## Co2RbAs2 [No. 139]
r²SCAN results
absorption of a small sphere in water (400 to 700 nm): 17 μm²/μm³
absorption of a small sphere in water (700 to 1350 nm): 6.1 μm²/μm³